When Hf₄Ir₄Bi₃Sb (P4̄3m) is calculated with r2SCAN+rVV10, the mixing enthalpy with respect to F4̄3m HfIrSb and F4̄3m HfIrBi is 2.271 meV per atom.

When Hf₂Ir₂BiSb (P4̄m2) is calculated with r2SCANh, the mixing enthalpy with respect to F4̄3m HfIrSb and F4̄3m HfIrBi is 2.261 meV per atom.

When Hf4Ir4BiSb3 (P-43m) is calculated with r2SCANh, the mixing enthalpy with respect to F4̄3m HfIrSb and F4̄3m HfIrBi is 1.933 meV per atom.